We ran rev-vdW-DF2 on cyclo[CH2CH2CH2CH2CH] adsorbed on Rh(211) and found that its shortest bond from adsorbate C to surface Rh is 2.15 Å, its shortest bond from adsorbate H to surface Rh is 1.81 Å, its longest C-H bond length within the adsorbate is 1.21 Å and its longest C-C bond length within the adsorbate is 1.54 Å.